Calculated properties

formula; symmetry; theory; remark; result
LiHf2N3; P-3m1; PET-OMat-S (machine-learned potential); -; "elastic tensor component C44 35.67 GPa; Poisson's ratio (Voigt–Reuss–Hill average) 0.261; longitudinal wave velocity of the polycrystalline aggregate 4.916 km/s; S-wave velocity of the polycrystalline material 2.796 km/s; elastic Debye temperature θD 408.7 K"
PbSi3CGe3; R3m; MACE-MPA-0 (machine-learned potential); -; "elastic tensor component C44 24.48 GPa; Poisson's ratio (Voigt–Reuss–Hill average) 0.310; longitudinal wave velocity of the polycrystalline aggregate 4.643 km/s; S-wave velocity of the polycrystalline material 2.438 km/s; elastic Debye temperature θD 294.1 K"
Al6As5Sb; #156; PET-OMat-S+D3(BJ) (machine-learned potential); -; "elastic tensor component C44 32.42 GPa; Poisson's ratio (Voigt–Reuss–Hill average) 0.270; empirical Vickers hardness estimate 5.570 GPa; longitudinal wave velocity of the polycrystalline aggregate 5.526 km/s; S-wave velocity of the polycrystalline material 3.102 km/s; elastic Debye temperature θD 357.5 K"
PbMg4SeTe4; I4/mmm; PET-MAD-S 1.6 (machine-learned potential); -; "elastic tensor component C44 27.17 GPa; Poisson's ratio (Voigt–Reuss–Hill average) 0.232; longitudinal wave velocity of the polycrystalline aggregate 3.966 km/s; S-wave velocity of the polycrystalline material 2.343 km/s; elastic Debye temperature θD 257.6 K"
Pb6HgSTe6; #160; GFN1-xTB (tight binding); -; "elastic tensor component C44 91.53 GPa; Poisson's ratio (Voigt–Reuss–Hill average) 0.300; longitudinal wave velocity of the polycrystalline aggregate 4.039 km/s; S-wave velocity of the polycrystalline material 2.157 km/s; elastic Debye temperature θD 234.8 K"
NaCoF6; #148; DFT-PBEsol; -; "elastic tensor component C44 12.06 GPa; Poisson's ratio (Voigt–Reuss–Hill average) 0.238; longitudinal wave velocity of the polycrystalline aggregate 2.490 km/s; S-wave velocity of the polycrystalline material 1.460 km/s; elastic Debye temperature θD 202.9 K"
BaPt; #166; DFT-HSE06; -; "elastic tensor component C44 1.78 GPa; Poisson's ratio (Voigt–Reuss–Hill average) 0.378"
Fr2ZnF5; #123; PET-MAD-S 1.6 (machine-learned potential); -; "elastic tensor component C44 18.59 GPa; Poisson's ratio (Voigt–Reuss–Hill average) 0.275; longitudinal wave velocity of the polycrystalline aggregate 3.290 km/s; S-wave velocity of the polycrystalline material 1.832 km/s; elastic Debye temperature θD 222.0 K"
BaEu4Mg; P4/mmm; PET-OMat-S (machine-learned potential); -; "elastic tensor component C44 12.75 GPa; Poisson's ratio (Voigt–Reuss–Hill average) 0.210; longitudinal wave velocity of the polycrystalline aggregate 2.127 km/s; S-wave velocity of the polycrystalline material 1.288 km/s; elastic Debye temperature θD 120.7 K"
AgCuTl2S4; #121; DFT-PBEsol; -; "elastic tensor component C44 26.41 GPa; Poisson's ratio (Voigt–Reuss–Hill average) 0.368; longitudinal wave velocity of the polycrystalline aggregate 3.690 km/s; S-wave velocity of the polycrystalline material 1.685 km/s; elastic Debye temperature θD 198.0 K"
InGa2AsSb2; #119; DFT-PBEsol; -; "elastic tensor component C44 34.15 GPa; Poisson's ratio (Voigt–Reuss–Hill average) 0.279; empirical Vickers hardness estimate 4.094 GPa; longitudinal wave velocity of the polycrystalline aggregate 3.983 km/s; S-wave velocity of the polycrystalline material 2.205 km/s; elastic Debye temperature θD 239.7 K"
InAl4AsSb4; R3m; PET-OMat-S (machine-learned potential); -; "elastic tensor component C44 23.65 GPa; Poisson's ratio (Voigt–Reuss–Hill average) 0.269; empirical Vickers hardness estimate 3.965 GPa; longitudinal wave velocity of the polycrystalline aggregate 4.372 km/s; S-wave velocity of the polycrystalline material 2.459 km/s; elastic Debye temperature θD 262.1 K"
Sr2SiO4; I4/mmm; MACE-MPA-0 (machine-learned potential); -; "elastic tensor component C44 81.44 GPa; Poisson's ratio (Voigt–Reuss–Hill average) 0.236; longitudinal wave velocity of the polycrystalline aggregate 6.833 km/s; S-wave velocity of the polycrystalline material 4.015 km/s; elastic Debye temperature θD 572.8 K"
NaFeO6Br; P312; MACE-MPA-0+D3(BJ) (machine-learned potential); doubtful: it relaxed to a cell whose proportions differ from the given one's by over 8%; "elastic tensor component C44 18.11 GPa; Poisson's ratio (Voigt–Reuss–Hill average) 0.329; longitudinal wave velocity of the polycrystalline aggregate 4.866 km/s; S-wave velocity of the polycrystalline material 2.457 km/s; elastic Debye temperature θD 358.8 K"
LaCuP; #194; SevenNet-0 (machine-learned potential); -; "elastic tensor component C44 20.70 GPa; Poisson's ratio (Voigt–Reuss–Hill average) 0.371; longitudinal wave velocity of the polycrystalline aggregate 4.226 km/s; S-wave velocity of the polycrystalline material 1.912 km/s; elastic Debye temperature θD 235.2 K"
HfAg5; #123; MACE-MPA-0 (machine-learned potential); -; "elastic tensor component C44 51.39 GPa; Poisson's ratio (Voigt–Reuss–Hill average) 0.385; longitudinal wave velocity of the polycrystalline aggregate 3.301 km/s; S-wave velocity of the polycrystalline material 1.429 km/s; elastic Debye temperature θD 181.1 K"
Sr3In2O5Se; #123; SevenNet-0 (machine-learned potential); -; "elastic tensor component C44 6.97 GPa; Poisson's ratio (Voigt–Reuss–Hill average) 0.401; longitudinal wave velocity of the polycrystalline aggregate 4.088 km/s; S-wave velocity of the polycrystalline material 1.665 km/s; elastic Debye temperature θD 213.8 K"
MgHgS2; #141; PET-OMAD-S (machine-learned potential); -; "elastic tensor component C44 28.99 GPa; Poisson's ratio (Voigt–Reuss–Hill average) 0.295; longitudinal wave velocity of the polycrystalline aggregate 4.330 km/s; S-wave velocity of the polycrystalline material 2.335 km/s; elastic Debye temperature θD 290.1 K"
Cu6ZnGa; P-6m2; PET-MAD-S 1.6 (machine-learned potential); -; "elastic tensor component C44 48.08 GPa; Poisson's ratio (Voigt–Reuss–Hill average) 0.311; longitudinal wave velocity of the polycrystalline aggregate 4.785 km/s; S-wave velocity of the polycrystalline material 2.504 km/s; elastic Debye temperature θD 364.1 K"
CaCu3B2; P6/mmm; SevenNet-l3i5 (machine-learned potential); -; "elastic tensor component C44 62.68 GPa; Poisson's ratio (Voigt–Reuss–Hill average) 0.339; longitudinal wave velocity of the polycrystalline aggregate 6.365 km/s; S-wave velocity of the polycrystalline material 3.139 km/s; elastic Debye temperature θD 459.6 K"
InBN2; P-4m2; PET-MAD-S 1.6+D3(BJ) (machine-learned potential); -; "elastic tensor component C44 88.86 GPa; Poisson's ratio (Voigt–Reuss–Hill average) 0.305; longitudinal wave velocity of the polycrystalline aggregate 7.471 km/s; S-wave velocity of the polycrystalline material 3.959 km/s; elastic Debye temperature θD 614.3 K"
Nb4MoAl; P4/mmm; PET-MAD-S 1.6 (machine-learned potential); -; "elastic tensor component C44 43.00 GPa; Poisson's ratio (Voigt–Reuss–Hill average) 0.364; longitudinal wave velocity of the polycrystalline aggregate 5.118 km/s; S-wave velocity of the polycrystalline material 2.364 km/s; elastic Debye temperature θD 306.2 K"
La3AuZn2; P4/mmm; PET-OMAD-S (machine-learned potential); doubtful: it relaxed to a cell whose proportions differ from the given one's by over 8%; "elastic tensor component C44 21.76 GPa; Poisson's ratio (Voigt–Reuss–Hill average) 0.385; longitudinal wave velocity of the polycrystalline aggregate 2.974 km/s; S-wave velocity of the polycrystalline material 1.285 km/s; elastic Debye temperature θD 147.6 K"
LiScPtSn; F-43m; DFT-PBEsol; -; "elastic tensor component C44 95.19 GPa; Poisson's ratio (Voigt–Reuss–Hill average) 0.269; longitudinal wave velocity of the polycrystalline aggregate 4.726 km/s; S-wave velocity of the polycrystalline material 2.657 km/s; elastic Debye temperature θD 344.3 K"